## alphaII-VO(PO4)
r2SCAN+rVV10 results
formation energy: -2.46 eV/atom
experiment: VO(PO4) (phase not stated): formation enthalpy -1658.5 kJ/mol (298 K)

## CsTh3Sb4 in #166
r2SCAN results
formation energy: -1.00 eV/atom

## ScW4N6 in P-31m
r2SCAN results
formation energy: -0.81 eV/atom

## monoclinic ScOF
r2SCAN+D4 results
formation energy: -4.13 eV/atom

## beta-Ga2O3
r2SCAN results
formation energy: -2.09 eV/atom
experiment: formation enthalpy -1089.1 kJ/mol (β, monoclinic)

## EuCu5 in P6/mmm
r2SCAN results
formation energy: -0.11 eV/atom

## TlGePS in Pmn21
r2SCAN+rVV10 results
formation energy: -0.23 eV/atom

## KLiO in #64
r2SCAN results
formation energy: -1.37 eV/atom

## NdVO4 in P6222
r2SCAN results
formation energy: -3.15 eV/atom

## YPt2Si2 in #12
PBEsol results
formation energy: -1.10 eV/atom

## ZrGe2N4 in #166
r2SCAN+rVV10 results
formation energy: -0.68 eV/atom

## LaCoNi in #74
r2SCAN results
formation energy: -0.09 eV/atom

## DyIr3B2 in P6/mmm
r2SCAN results
formation energy: -0.77 eV/atom

## PrRhGe3 in #107
r2SCAN results
formation energy: -0.74 eV/atom

## AcMgSi in #194
r2SCAN results
formation energy: -0.47 eV/atom

## PtB in P-6m2
r2SCAN+rVV10 results
formation energy: 0.09 eV/atom

## VAu4 in #87
r2SCAN results
formation energy: -0.09 eV/atom

## KSrBiF6 in #63
r2SCAN results
formation energy: -3.26 eV/atom

## CoAlO3 in R-3
r2SCAN results
formation energy: -2.27 eV/atom

## KBF4 in #11
r2SCAN results
formation energy: -3.24 eV/atom
experiment: KBF4 (Pnma): formation enthalpy -451.6 kcal/mol (298 K, solution calorimetry)

## RuAsSe in #14
r2SCAN+rVV10 results
formation energy: -0.56 eV/atom

## Zr4P5Se3 in #99
r2SCAN+rVV10 results
formation energy: -1.26 eV/atom

## YMgCu4 in F-43m
r2SCAN results
formation energy: -0.22 eV/atom

## ThSb in Fm-3m
r2SCAN results
formation energy: -1.10 eV/atom

## K6CdO4 in P63mc
r2SCAN results
formation energy: -1.26 eV/atom

## Pb4Bi3Te9 in #166
r2SCAN results
formation energy: -0.34 eV/atom

## ThZr3Te in #139
r2SCAN+rVV10 results
formation energy: -0.47 eV/atom

## SnICl in #186
r2SCAN results
formation energy: -0.80 eV/atom

## BaAgSeF in #67
r2SCAN results
formation energy: -2.26 eV/atom

## AgAuSc2O4 in #166
HSE06 results
formation energy: -2.35 eV/atom

## CuInTe2 in I-42d
r2SCAN+rVV10 results
formation energy: -0.33 eV/atom
experiment: formation enthalpy -107.1 kJ/mol

## LuMg2 in #129
r2SCAN results
formation energy: -0.03 eV/atom